[PBEsol+DMFT] Fe2Mo [#194]: maximum long-time d-shell magnetic moment in the paramagnetic phase = 0.561 Bohr magnetons, maximum instantaneous local moment of a d shell = 1.882 Bohr magnetons, mass enhancement m*/m = 1.594
[r²SCAN] Ti2TaB6 [#162], neutral tantalum vacancy, 54 atoms per supercell: electronic DOS in a window of about ±0.4 eV centered on the Fermi energy = 0.162 states/eV per atom